Formula; Case; Functional; Remark; Peak total electron-impact ionization cross section [Å²]; Electron energy at the peak of the ionization cross section [eV]
gaseous GaH3(NHMe2); name: (dimethylamine)trihydridogallium; binary-encounter-Bethe (BEB) theory on Hartree-Fock orbitals with an ωB97M-V threshold; not checked against measurements; 12.1; 74